First-principles data

formula & case & theory & remark & result \\
\hline
cubic SrTiO₃ (Pm-3m) with Mo at 3.7% of the Ti positions and a dopant density of 6.2 × 10²⁰ /cm³ & periodic array of neutral dopants, at the undoped r2SCAN lattice, site symmetry 4/mmm, no spin-orbit coupling & TASK on r2SCAN geometries & not checked against measurements; another form is close in energy, and other methods may prefer it & calculated mean energy of the second-lowest majority-spin in-gap impurity band relative to the VBM 2.62 eV; calculated lower edge of the second-lowest majority-spin in-gap impurity band relative to the valence band maximum 2.39 eV; calculated top of the second-lowest majority-spin impurity band in the gap above the valence band edge 2.79 eV; fractional occupancy of the second-lowest impurity band in the band gap, majority spin 5 %; Mo character of the second-lowest majority-spin impurity band in the band gap 47 %; percentage of the second-lowest-energy majority-spin dopant-induced gap band residing on atoms next to molybdenum 10 % \\
InGaZnO₄ in the R3m structure with 11.1% Mn occupancy of the Zn positions (dopant density 1.4×10²¹ cm⁻³) & crystal with separate Ga and Zn layers, neutral dopants in a periodic supercell, undoped r2SCAN lattice parameters, without SOC & r2SCAN & not checked against measurements; the valence band edge is ill-defined & calculated mean energy of the second-lowest majority-spin in-gap impurity band relative to the VBM 1.20 eV; calculated lower edge of the second-lowest majority-spin in-gap impurity band relative to the valence band maximum 1.13 eV; calculated top of the second-lowest majority-spin impurity band in the gap above the valence band edge 1.25 eV; fractional occupancy of the second-lowest impurity band in the band gap, majority spin 100 %; Mn character of the second-lowest majority-spin impurity band in the band gap 68 %; percentage of the second-lowest-energy majority-spin dopant-induced gap band residing on atoms next to manganese 22 % \\
substitutionally Ta-doped Zn₂SnO₄ (P₄₁₂₂) (6.25% of Zn sites, 1.5×10²¹ cm⁻³) & ordered array of neutral impurities, 6 nearest-neighbor O, pure host's r2SCAN lattice, local symmetry 1, spin-orbit coupling neglected & HSE06 on r2SCAN geometries & not checked against measurements & calculated mean energy of the second-lowest majority-spin in-gap impurity band relative to the VBM 2.35 eV; calculated lower edge of the second-lowest majority-spin in-gap impurity band relative to the valence band maximum 2.04 eV; calculated top of the second-lowest majority-spin impurity band in the gap above the valence band edge 2.44 eV; fractional occupancy of the second-lowest impurity band in the band gap, majority spin 100 %; Ta character of the second-lowest majority-spin impurity band in the band gap 8 %; percentage of the second-lowest-energy majority-spin dopant-induced gap band residing on atoms next to tantalum 30 % \\